First-principles data

## PtS2, sheet, two layers, parallel, S over Pt
HSE06@PBE results
calculated band gap Eg: 1.98 eV